Crystal  Space group  System  Theory  Remark  Orientationally averaged effective hole mass (harmonic average) [m_e]
tetragonal Al2 O6 Sr3  I4/mmm  +2.4% biaxial strain in the (100) plane, other dimensions held  LDA  -  1.081
orthorhombic Cl1 O1 Y1  Pmmn  -  rev-vdW-DF2  -  1.805
Na2H2Te  C2/c  -  r²SCAN  doubtful  1.395
orthorhombic Br  Cmce  at 2 GPa  rVV10  doubtful  0.320